Computed values

A (11-20)-oriented surface of rhombohedral AlInO3 (space group R3c, rhombohedral) (5.2 Å film) was studied in HSE06@PBE, where its calculated direct band gap equals 3.124 eV.
A sheet of Janus SSeSn (space group P3m1, trigonal) (1 layer) was studied in HSEsol, where its calculated direct band gap equals 2.100 eV.
The (110) surface of zinc-blende GaN (space group F-43m) (8.0 Å film) was studied in DFT (PBE), where its calculated direct band gap equals 1.674 eV. When bulk GaN (cubic, F-43m) is measured, the band gap is 3.3 eV.
Within PBE0@PBE, a sheet of monoclinic BiSbTe3 (space group P2_1/m, monoclinic) (1 layer) is found to have a calculated direct band gap of 2.019 eV.
Within r2SCAN+rVV10, a sheet of 3R-tungsten(IV) sulfide (space group R3m, rhombohedral) (1 layer) is found to have a calculated direct band gap of 2.051 eV. Measurements on bulk WS2 (3R, R3m) find a smallest direct gap of 2.06 eV (77 K, A exciton transition energy, exciton binding not added).
Within PBE0@PBE, a (100) film of yttrium(III) phosphate (about 10 Å thick) is found to have a calculated direct band gap of 7.748 eV.
Within DFT (PBEsol), monoclinic ordered Ge0.5Si0.5O2 (space group P2_1, monoclinic) is found to have a calculated direct band gap of 4.142 eV.
BiSbSTe2 (space group R3m) was studied in PBEsol+D3, where its calculated direct band gap equals 0.481 eV.